{"compound": "NaLaTa₂O₇(001) slab", "space_group": "I4̄m2", "method": "r2SCAN meta-GGA", "surface energy [J/m²]": 0.6}
{"compound": "cubic calcium sulfoaluminate", "method": "diffusion Monte Carlo on cohesion (with LDA's fixed nodes, against r2SCAN)", "correction by diffusion Monte Carlo to the cohesive energy [eV per atom]": -0.09}
{"compound": "K₂LiGaF₆", "space_group": "Fm3̄m", "method": "r2SCAN meta-GGA", "net magnetic moment [μB per atom]": 0.0}
{"compound": "Ba₂RhGe", "space_group": "R3m", "method": "r2SCAN meta-GGA", "shear modulus [GPa]": 5, "Young's modulus [GPa]": 14}
{"compound": "MnFe₂Sn₃", "space_group": "Cmmm", "method": "r2SCAN meta-GGA", "density [g/cm³]": 7.74, "energy above competing phases [meV/atom]": 40, "cohesive energy [eV/atom]": 3.70, "states at Fermi level [per eV per atom]": 0.62}
{"compound": "K₃I₂Br", "space_group": "P3̄m1", "method": "diffusion Monte Carlo on cohesion (with LDA's fixed nodes, against r2SCAN)", "correction by diffusion Monte Carlo to the cohesive energy [eV per atom]": 0.12}
{"compound": "In₂Ga₄O₉", "space_group": "P1̄", "method": "G₀W₀@r2SCAN (with r2SCAN's spin-orbit coupling added)", "calculated least direct gap by G0W0 with spin-orbit coupling [eV]": 4.25, "calculated excess of the least direct gap over the band gap by G0W0 with spin-orbit coupling [eV]": 0.06}
{"compound": "KBa2IO6", "space_group": "Fm-3m", "method": "r2SCAN meta-GGA", "shear modulus [GPa]": 37, "Young's modulus [GPa]": 97}